CsBr4 (P21/c, monoclinic)
functional: DFT-HSE06
calculated energy band gap: 3.11 eV

GaPaCl5 (C2/c)
functional: DFT-HSE06
calculated energy band gap: 3.29 eV

C15H8Br2O3 (P-1, triclinic)
functional: DFT-HSE06
calculated energy band gap: 3.02 eV

MgInGaO4 (R3m, rhombohedral)
functional: DFT-r2SCAN
calculated energy band gap: 2.76 eV

PbNpBr6 (R-3, rhombohedral)
functional: DFT-HSE06
calculated energy band gap: 2.53 eV

CsCO2F (P21/m, monoclinic)
functional: DFT-r2SCAN
calculated energy band gap: 5.71 eV

Li2CePmSe4 (P2/m, monoclinic)
functional: DFT-r2SCAN
remark: 4f levels left out
calculated energy band gap: 0.72 eV

C9H13F6N2O2PRu (P1)
functional: DFT-HSE06
calculated energy band gap: 4.55 eV

K2PaPuSe4 (P2/m, monoclinic)
functional: DFT-HSE06
calculated energy band gap: 0.00 eV

Ba2ZrS4 (Pnma)
functional: DFT-HSE06
calculated energy band gap: 3.23 eV

K3(CO3)F (R-3c, rhombohedral)
functional: DFT-HSE06
calculated energy band gap: 5.87 eV

NiCo3As3S5 (R3, rhombohedral)
functional: DFT-HSE06
calculated energy band gap: 0.00 eV

Ca3SbP (C2/m, monoclinic)
functional: DFT-HSE06
calculated energy band gap: 1.26 eV

CdAsP (I212121, orthorhombic)
functional: DFT-HSE06
calculated energy band gap: 1.14 eV

LaInO3 (P63/mmc, hexagonal)
functional: DFT-HSE06
calculated energy band gap: 3.64 eV

EuCd(OH)2Cl2 (P3m1, trigonal)
functional: DFT-HSE06
calculated energy band gap: 0.42 eV

Sc4TeSe2 (Cmcm, orthorhombic)
functional: DFT-HSE06
calculated energy band gap: 0.00 eV

Rb3CeU2Se6 (C2/m, monoclinic)
functional: DFT-HSE06
calculated energy band gap: 1.04 eV

LaYSbAs (R3m, rhombohedral)
functional: DFT-HSE06
calculated energy band gap: 0.00 eV

Fr2NaPuI6 (Fm-3m, cubic)
functional: DFT-HSE06
calculated energy band gap: 3.00 eV

C10H11N3O5 (P-1)
functional: DFT-HSE06
calculated energy band gap: 3.26 eV

La3ScSb4 (P2/c, monoclinic)
functional: DFT-HSE06
calculated energy band gap: 0.00 eV

C11H10CdN2O5 (P-1, triclinic)
functional: DFT-HSE06
calculated energy band gap: 4.15 eV

VBO4 (P-1)
functional: DFT-HSE06
calculated energy band gap: 4.18 eV

ZrPdCuAl (P-3m1)
functional: DFT-r2SCAN
calculated energy band gap: 0.00 eV

CuRh5Se8 (F-43m, cubic)
functional: DFT-HSE06
calculated energy band gap: 0.00 eV

MgMn2Fe2(PO4)4 (P1)
functional: DFT-HSE06
calculated energy band gap: 0.91 eV

Cs2CuCrS4 (C2/c, monoclinic)
functional: DFT-HSE06
calculated energy band gap: 1.40 eV

Cu2Fe3Ti(PO4)6 (P1)
functional: DFT-HSE06
calculated energy band gap: 0.34 eV

Na4Ra3Sb4 (Immm, orthorhombic)
functional: DFT-HSE06
calculated energy band gap: 0.30 eV

Li7NbO6 (R3, rhombohedral)
functional: GW (G0W0@r2SCAN)
calculated energy band gap: 6.37 eV

C12H10Cl2N4Zn (C2/c, monoclinic)
functional: DFT-HSE06
calculated energy band gap: 4.39 eV